{"formula": "gas-phase dissociation GaMe2(NHMe) → GaMe(NHMe) + CH3", "xc": "ωB97M-V//ωB97X-D3(BJ)", "remark": "not checked against measurements", "bond dissociation energy D_0 [eV]": 3.29}
{"formula": "free-standing (001) slab of polar orthorhombic (Pca21) HfO2 with 6 cation layers", "case": "Ps along c, 1 × (NH2⁻ on the + face, H⁺ on the − face) adsorbed per cell of area 26 Å²", "xc": "LDA on r2SCAN+rVV10 geometries", "remark": "not checked against measurements", "surface formation energy (mean of both faces, relative to the crystal and free NH3 at 0 K) [J m⁻²]": 1.52, "relative energy (references: bulk monoclinic P21/c and free NH3, 0 K) [meV per cation]": 463.6, "energy of the parent bulk crystal relative to the bulk monoclinic (P21/c) phase [meV per cation]": 48.6}
{"formula": "H-loss channel forming SiH2(OH)⁻ in DEA to gaseous SiH3(OH)", "xc": "CCSD(T)//ωB97X-D3(BJ)", "remark": "not checked against measurements", "thermodynamic energy threshold E_thr at 0 K [eV]": 2.78}
{"formula": "alpha-quartz SiO2", "sg": "P3221", "case": "F on O's site next to P on Si's site, charge -1, spin 1/2, about C1 symmetry, nucleus: Si with 4 O at 1.59 to 1.63 Å, 4.38 Å from the atom with the most spin", "xc": "HSE06", "remark": "this charge is never the stable one; the isotropic part lacks core polarization", "isotropic part of the ²⁹Si hyperfine tensor [MHz]": -36.0, "anisotropic ²⁹Si hyperfine constant b (A∥ = a + 2b) [MHz]": -1.56}
{"formula": "cubic Mo", "sg": "Im-3m, no. 229", "case": "substitutional Li dopant (Li_Mo)", "xc": "r2SCAN + defect scattering theory", "residual resistivity increase per at.% of defects, dilute limit [μΩ cm per at.%]": 4.12}
{"formula": "Cu_5/Si(100)-p(2×2), clean, asymmetric dimers", "xc": "r2SCAN+rVV10", "remark": "this method missed its lab check; reactions weren't searched for, so a lower one may exist", "ΔE (surface-bond-breaking vs lowest-energy intact configuration) [eV]": -0.14}
{"formula": "α-Al2O3", "case": "O interstitial (O_i), spin magnetic moments of 1 and 0 μB in charge states +1 and 0, respectively", "xc": "r2SCAN", "remark": "such values missed their lab check", "effective vibrational energy ħΩ of the charge +1 state along the +1/0 configuration coordinate [meV]": 41, "reorganization energy in charge state 0, from the optimized geometry of charge state +1 [eV]": 1.68, "S (q = 0, from the q = +1 geometry)": 28, "effective vibrational energy ħΩ of the charge 0 state along the +1/0 configuration coordinate [meV]": 53, "photoluminescence linewidth at 0 K for recombination of a conduction-band electron with the defect in charge state +1 [eV]": 0.50}
{"formula": "Ir(111), with a quarter layer of O in fcc hollows (2×2)", "case": "surface Ir atom (bonded to H and 9 Ir, and to Si of the adsorbate; 1.1 Å below the adsorbate-free surface's top heavy atom; one of 2 alike) beside reacted SiH3 (split into Si (on Ir and O), OH (with O from the slab, with no bond to the surface) and 2 × H (on Ir)), coverage 0.98 per nm²", "xc": "r2SCAN+rVV10", "remark": "other products may be lower", "iridium–hydrogen bond length [Å]": 1.60, "d_min(Ir–Ir) [Å]": 2.69, "longest Ir–Ir bond [Å]": 2.84, "r(Ir_surf–Si_ads) [Å]": 2.31}
{"formula": "gas-phase association complex of HfI4 and Si(OOH)(OSiH3)3 preceding formation of Hf(OOSi(OSiH3)3)I3 with loss of HI", "case": "singlet; second reactant: a molecular model of a hydroperoxide; surface modeled: silica", "xc": "ωB97X-D3(BJ)", "entropy difference ΔS vs. free reactants (298 K, 1 bar) [J/(mol K)]": -217.1, "hafnium–oxygen interatomic distance (shorter additional reactant–reactant bond) [Å]": 2.32, "Mayer bond order of the shorter additional Hf-O bond between the two reactants": 0.34, "hafnium–oxygen interatomic distance (longer additional reactant–reactant bond) [Å]": 2.34, "MBO(Hf–O) for the longer additional inter-reactant bond": 0.28, "Hirshfeld group charge Q of the atoms originating from the first reactant [e]": -0.15}
{"formula": "fcc Rh symmetric tilt Σ5 (310)/[001] GB with Sn solute", "case": "Rh-site substitution, d = 2.9 Å from the GB plane, GB area per solute 0.91 nm²", "xc": "r2SCAN", "remark": "this method missed its lab check", "solute segregation energy, referenced to a substitutional site in bulk Rh (negative values favour segregation) [eV]": -0.02}
{"formula": "bond scission in CH2C* yielding CHC* + H* on Si-terminated TiSi(210) (axes chosen so that b < c < a)", "xc": "RPBE//rev-vdW-DF2", "remark": "not checked against measurements", "reaction energy with each species adsorbed separately [eV]": 0.53}
{"formula": "wurtzite AlN with Li on 8.33% of the cation sites and Si on 16.7% of the cation sites", "case": "stress-free, one quasi-random Al36Si8Li4N48 cell", "xc": "PBEsol", "static dielectric constant perpendicular to c at fixed strain": 8.67, "low-frequency dielectric constant for E ∥ c, clamped cell": 9.81}
{"formula": "[AsO3(OH)]2− in water", "case": "tetrahedral shape, 2S + 1 = 1", "xc": "B3LYP-D4/C-PCM with no outer waters", "maximum harmonic frequency ω_max [1/cm]": 3765}
{"formula": "clean (0001) surface of cobalt", "case": "tricarbonyl(trimethylenemethane)ruthenium adsorbed, A = 0.84 nm² per cell", "xc": "r2SCAN+rVV10", "remark": "the adsorbed molecule has a nearly broken bond", "minimum C(molecule)–Co(surface) distance [Å]": 1.92, "minimum Ru(molecule)–Co(surface) distance [Å]": 2.51, "maximum relative elongation of the molecule's Ru–C bonds on adsorption [%]": 59, "net molecular charge in the adsorbed state (Bader partitioning) [e]": -1.24}
{"formula": "orthorhombic NbRh", "sg": "Pmma, no. 51", "case": "r2SCAN-optimized geometry with lattice parameters b < c < a", "xc": "LAK + Boltzmann transport with a constant mean free path", "remark": "the same calculation in r2SCAN missed its lab check", "295 K Hall concentration (unsigned, from the mean Hall coefficient) [×10²² cm⁻³]": 5.90, "μ_Hall/ℓ (T = 295 K, MFP ℓ in nm) [cm² V⁻¹ s⁻¹]": 1.28}
{"formula": "Bi-doped 4H-SiC (P6₃mc, 3.0×10²¹ cm⁻³, 6.25% of C sites substituted)", "case": "ordered array of neutral impurities on hexagonal (h) sites, 4 nearest-neighbor Si, pure host's r2SCAN lattice, local symmetry 3m, spin-orbit coupling neglected", "xc": "HSE06 on r2SCAN geometries", "remark": "not checked against measurements; another form is close in energy, and other methods may prefer it; the valence band edge is ill-defined", "computed mean energy of the lowest majority-spin Bi p level in the gap (above the valence band edge) [eV]": 0.220, "computed bottom of the lowest majority-spin Bi p level in the gap (above the valence band edge) [eV]": 0.150, "computed top of the lowest majority-spin Bi p level in the gap (above the valence band edge) [eV]": 0.340, "filling of the lowest majority-spin Bi p level in the gap [%]": 100, "share on Bi of the lowest majority-spin Bi p level in the gap [%]": 36}
{"formula": "clean C54 TiSi2(001) surface", "case": "C atom (bonded to 3 H and Al, and to Ti of the surface; one of 3 alike) of intact adsorbed AlMe3, at a coverage of 0.64/nm²", "xc": "r2SCAN ΔSCF on r2SCAN+rVV10 geometries", "remark": "its lab check passed, but had no case like this; the thin slab distorts; the surface is metastable, as it has a lower form; a bond of the surface opens", "carbon 1s electron binding energy below the Fermi level after calibration against a single experimental peak [eV]": 284.10}
{"formula": "gas-phase reaction WOCl4 → WCl4 + O", "xc": "a collision-limit estimate on ωB97M-V//PBE0-D3(BJ) with Lindemann falloff", "remark": "not checked against measurements; unsure, as CCSD(T) disagrees", "log10 of the upper-bound first-order rate constant (s⁻¹) at 300 °C under 100 Pa of N2": -33.0}
{"formula": "InGaZnO4", "sg": "P2/m", "case": "Cr on Ga's site, with its cations ordered, net spin 1 μB at charge +2 and 2 μB at charge +1", "xc": "r2SCAN", "remark": "from an extrapolated curve; such barriers missed their lab check, and real ones can be far lower", "activation barrier for capture of an electron at charge +2, Marcus model [eV]": 0.23, "Eb,p (classical, CC diagram, q = +1 before capture) [eV]": 0.21, "hole capture barrier from Marcus theory (initial charge state +1) [eV]": 0.21}
{"formula": "amorphous In-Ga-Zn oxide (In:Ga:Zn = 5:1:6)", "case": "O atom (bonded to 3 In and 1 Zn; 2.53 Å from the defect) at an O vacancy (charge 0; the missing O was bonded to 1 In, 1 Ga and 1 Zn; nearest metals Zn at 1.5 Å, Ga at 1.7 Å, In at 2.7 Å, Zn at 3.2 Å and Zn at 3.4 Å)", "xc": "HSE06 on r2SCAN geometries", "remark": "such values missed their lab check; a learned potential made the glass; it may ionize in a larger cell", "¹⁷O quadrupole coupling C_Q (eQV_zz/h) [MHz]": 1.70}
{"formula": "polar Pca2₁ phase of ZrO2 with 6.25 cat.% Y and compensating vacancies on 1.56% of O sites", "case": "(111) thin film, in-plane biaxial strain 0%, one Zr30Y2O63 quasirandom supercell, homogeneous ferroelectric switching with the path passing through the tetragonal polymorph", "xc": "LDA", "remark": "the same calculation in r2SCAN+rVV10 missed its lab check; real films switch at far lower fields", "homogeneous-switching coercive field from the path's steepest slope, forward [MV/cm]": 8.1, "backward-switching intrinsic Ec, from the steepest gradient of the energy–polarization path [MV/cm]": 7.0}
{"formula": "pristine copper (111) substrate", "case": "surface Cu atom (bonded to 9 Cu, and to O of the adsorbate; 0.1 Å above the adsorbate-free surface's top heavy atom; one of 2 alike) beside intact adsorbed hexafluoroacetylacetone (enol), at a coverage of 1.14/nm²", "xc": "r2SCAN ΔSCF on r2SCAN+rVV10 geometries", "remark": "its lab check passed, but had no case like this", "copper 2p3/2 electron binding energy below the Fermi level after calibration against a single experimental peak [eV]": 932.41, "ΔEB(Cu 2p3/2) relative to the substrate line [eV]": -0.39, "initial-state contribution to the substrate-referenced copper 2p3/2 binding-energy shift [eV]": -0.36, "relaxation contribution to the Cu 2p3/2 chemical shift with respect to the substrate peak [eV]": -0.03}
{"formula": "otherwise clean Si(001)-2×1, with one Ge atom in the nearest like top site that isn't bonded to the site", "case": "reaction SiH3* → SiH2* + H* (decomposition of an adsorbed fragment; the group's H moves to a surface Si atom that is three or more bonds from its site, and its Si atom bonds to a surface Ge atom that is two bonds from its site) at the two atoms of one dimer (Si-SiH3 and Si-H), 2.36 nm² cell", "xc": "transition-state theory on r2SCAN+rVV10", "remark": "this method missed its lab check on barriers; a spin crossing wasn't calculated; a structure isn't fully relaxed", "log10[k(400 °C)/s⁻¹]": 6.5, "log10[k(600 °C)/s⁻¹]": 7.9, "log10[k(800 °C)/s⁻¹]": 8.7, "log10[k(1000 °C)/s⁻¹]": 9.4}
{"formula": "gaseous In(SiMe3)Cl2⁻", "case": "doublet, anion of: dichloro(trimethylsilyl)indium", "xc": "ωB97X-D3(BJ)", "Hirshfeld charge of the indium atom [e]": 0.10, "Hirshfeld charge on the trimethylsilyl ligand [e]": -0.21, "per-atom Cl Hirshfeld charge [e]": -0.45, "Hirshfeld Nα − Nβ for the In atom": 0.67, "Hirshfeld spin population on the trimethylsilyl ligand": 0.22, "Hirshfeld ρs per Cl atom": 0.06}
{"formula": "NiCl2(10-14) with one added NiCl2 unit", "case": "reaction Ni* + PEt3(g) → Ni(PEt3)* at the added Ni atom (originally bonded to 4 Cl), 1.44 nm² cell", "xc": "r2SCAN+rVV10", "remark": "not checked against measurements; another spin state is close in energy", "reaction energy of ligand uptake [eV]": -2.59}
{"formula": "non-crystalline Ga-Zn oxide of metal composition Ga:Zn = 2:1", "case": "Ga atom (neighbours O at 1.82, 1.83, 1.84 and 1.90 Å; nearest metal Ga at 3.05 Å; 4.78 Å from the defect) at an O vacancy holding one H (charge 0; as H on metal; the missing O was bonded to 3 Ga; nearest metals Ga at 1.6 Å, Ga at 1.9 Å, Ga at 2.1 Å, Ga at 3.6 Å and Ga at 3.6 Å)", "xc": "r2SCAN", "remark": "a learned potential made the glass; this form is never the stable one in HSE06", "s-orbital spin population in the atom's PAW sphere [electrons]": 0.004, "on-site p spin magnetisation within the PAW radius [electrons]": 0.002, "nd↑ − nd↓ in the atom's PAW sphere [electrons]": 0.001}
{"formula": "surface reaction RuO(ads) → Ru(ads) + O(ads) on Ru(10-15)", "xc": "harmonic transition-state theory on rev-vdW-DF2", "remark": "this method missed its lab check on barriers", "log10 of the rate constant of the forward reaction in s⁻¹ at 200 °C": 4.5, "log10 of the rate constant of the forward reaction in s⁻¹ at 300 °C": 6.0, "log10 of the rate constant of the forward reaction in s⁻¹ at 400 °C": 7.0, "300 °C reverse rate constant per site at unit coverages, log10(k/s⁻¹)": 5.5}
{"formula": "orthorhombic Y3Ag3Ga8", "sg": "Immm, no. 71", "case": "relaxed using the r2SCAN functional, a the shortest axis and c the longest", "xc": "r2SCAN+SOC", "ballistic conductance per unit area across the (111) plane [×10¹⁵ S/m²]": 0.240}
{"formula": "free-standing α-Ga2O3(01-12) slab (corundum, R-3c) with 3 cation layers", "case": "indexed with a = 5.0 Å, b = 5.0 Å, c = 13.4 Å, no adsorbates", "xc": "r2SCAN+rVV10", "remark": "this method missed its lab check", "relaxation of the metal-layer spacing d_1,2 compared with the bulk crystal (first layer on the side with the higher vacuum energy level) [%]": -4.1, "relaxation of the metal-layer spacing d_2,3 compared with the bulk crystal (first layer on the side with the higher vacuum energy level) [%]": -10.3}
{"formula": "free-standing Hf0.5Zr0.5O2 slab (parent phase: antipolar orthorhombic Pbca, orientation: (211), cation layers: 4)", "case": "10.0 x 5.2 x 5.1 Å reference cell for hkl, interleaved Hf and Zr planes, uncovered surfaces", "xc": "r2SCAN+rVV10", "remark": "not checked against measurements; the k-mesh can miss a band edge", "higher of the two faces' vacuum levels minus the valence band edge energy [eV]": 7.08, "ionisation energy on the lower-vacuum-level side [eV]": 7.05, "electron affinity (E_vac − EC), higher-E_vac face [eV]": 2.98, "EA (lower-vacuum-level face) [eV]": 2.95, "computed bandgap energy (counting any surface states) [eV]": 4.10}
{"formula": "pristine TiN(100)", "case": "tricarbonyl(trimethylenemethane)ruthenium adsorbed on a full inhibitor layer of trimethoxy(propyl)silane (bound by Si(nPr)(OMe)3 → SiC5H13O2* + CH3O*; 1.7 per nm²), less one molecule per cell,, A = 1.78 nm² per cell", "xc": "rev-vdW-DF2//r2SCAN+rVV10", "remark": "not checked against measurements", "molecular E_ads, negative for exothermic adsorption [eV]": -1.16}
{"formula": "polar orthorhombic ZrO2 with both Si substitution (6.25% of cation sites) and uncompensated O-site vacancies (3.12% of O sites)", "case": "zero stress, single Zr30Si2O62 SQS, homogeneous polarization switching via Pbcm, O ions crossing the cation planes", "xc": "r2SCAN+rVV10", "mean anion displacement between the two polarization states, relative to the cations [Å]": 0.784, "effective anion charge averaged over the switching path [e]": -2.08}